Computed values

Ca3SbBO3 (P63/mmc) by r2SCANh → net magnetic moment μ 0.00 μ_B/atom
Hg<sub>5</sub>Te<sub>4</sub>Se (R3m, rhombohedral) by r2SCAN+rVV10 → E<sub>f</sub> -0.17 eV/atom
ScPdSn (F-43m) by r2SCAN meta-GGA → volume 21.6 Å3/atom
Ti7MoN8 (Fm-3m) by r2SCAN meta-GGA → net magnetic moment μ 0.00 μ_B/atom
Pd<sub>33</sub>Se<sub>4</sub> (R3, rhombohedral) by r2SCAN+rVV10 → volume 15.0 Å3/atom
In<sub>3</sub>AlN<sub>4</sub> (I-42m, tetragonal), (111) surface by r2SCAN+rVV10 (remark: may be polar) → surface energy σ 2.35 J m-2
Ag<sub>2</sub>BeSiS<sub>4</sub> (I-4, tetragonal) by r2SCAN meta-GGA → incompressibility 74 GPa
K2Zn2ZrS5 (C2/m) by r2SCAN meta-GGA → calculated electronic band gap 0.86 eV